DFT results

r2SCAN on HSE06 geometries gives Cu$_{\mathrm{Hf}}$ in hafnon (HfSiO$_4$) (charge -1, spin 1, about C2v symmetry, nucleus: Cu with 6 O at 1.99 to 2.18 Å, part of the defect and with the most spin) a spin density integrated over the atom's Voronoi cell of 1.034 electrons.

hybrid DFT (HSE06) predicts that a Si$_{\mathrm{C}}$-Ti$_{\mathrm{Si}}$ pair in 4H-SiC (4H polytype, charge +1, spin 1/2, on the quasi-cubic site of C and the quasi-cubic site of Si, about C3v symmetry, nucleus: Ti with 4 C at 1.97 to 2.16 Å and 4 Si at 2.49 to 2.57 Å, part of the defect, 2.49 Å from the atom with the most spin) has a spin density integrated over the atom's Voronoi cell of 0.211 electrons, a spin-up minus spin-down s occupation in the atom's PAW sphere of 0.001 electrons, a PAW-sphere p spin population of the atom of 0.017 electrons and an atomic d spin population ρ$_d$ (PAW sphere) of 0.164 electrons.

hybrid DFT (HSE06) gives Sc on Hf's site next to Ta on Hf's site in monoclinic HfO2 (P21/c) (charge -1, spin 1/2, about C1 symmetry, nucleus: Sc with 7 O at 2.06 to 2.34 Å, part of the defect, 3.25 Å from the atom with the most spin) a spin density integrated over the atom's Voronoi cell of 0.002 electrons and an atomic d spin population ρ$_d$ (PAW sphere) of 0.001 electrons.

PBEsol on HSE06 geometries predicts that a S$_{\mathrm{Si}}$-Ni$_{\mathrm{i}}$ pair in Si (charge +1, spin 1/2, about C1 symmetry, nucleus: Si with 4 Si at 2.34 to 2.35 Å, 5.23 Å from the atom with the most spin) has a spin density integrated over the atom's Voronoi cell of 0.013 electrons.

r2SCAN on HSE06 geometries predicts that Hf on La's site next to N on O's site in hexagonal La2O3 (P-3m1) (charge +1, spin 1/2, on the O site with 6 La at a mean 2.73 Å, about C1 symmetry, nucleus: La with 6 O at 2.36 to 2.71 Å and 1 N at 2.75 Å, 2.75 Å from the atom with the most spin) (remark: this charge is never the stable one) has a spin density integrated over the atom's Voronoi cell of -0.003 electrons.

hybrid DFT (HSE06) gives an Al$_{\mathrm{Zr}}$-Ta$_{\mathrm{Hf}}$ pair in ordered Hf$_{0.5}$Zr$_{0.5}$O$_2$ (Pc) (polar orthorhombic phase, Hf and Zr in alternate (001) planes, charge +1, spin 1/2, about C1 symmetry, nucleus: Zr with 7 O at 2.04 to 2.48 Å, 2.48 Å from the atom with the most spin) (remark: a lower, rearranged state exists) a spin density integrated over the atom's Voronoi cell of -0.007 electrons, a spin-up minus spin-down s occupation in the atom's PAW sphere of -0.001 electrons and an atomic d spin population ρ$_d$ (PAW sphere) of -0.005 electrons.

r2SCAN on HSE06 geometries predicts that a Ca$_{\mathrm{Zr}}$-Ta$_{\mathrm{Zr}}$ pair in monoclinic ZrO$_2$ (P2$_1$/c) (charge -2, spin 1/2, about C1 symmetry, nucleus: Zr with 7 O at 2.07 to 2.27 Å, 3.46 Å from the atom with the most spin) has a spin density integrated over the atom's Voronoi cell of 0.022 electrons.

PBEsol on HSE06 geometries predicts that Ir$_{\mathrm{Ti}}$ in rutile TiO$_2$ (P4$_2$/mnm) (charge +3, spin 1, about D2h symmetry, nucleus: Ti with 6 O at 1.84 to 2.10 Å, 3.08 Å from the atom with the most spin, mean of 2 alike) (remark: the ground state is unsure) has a spin density integrated over the atom's Voronoi cell of 0.013 electrons.

PBEsol on HSE06 geometries predicts that a Ga$_{\mathrm{Ge}}$-N$_{\mathrm{Ge}}$ pair in Ge (at the measured lattice, charge -1, spin 1/2, about C3v symmetry, nucleus: Ge with 4 Ge at 2.44 to 2.50 Å, 2.5 Å from the atom with the most spin, mean of 6 alike) (remark: the cell is far too small for this state; sensitive to the k-mesh) has a spin density integrated over the atom's Voronoi cell of 0.017 electrons.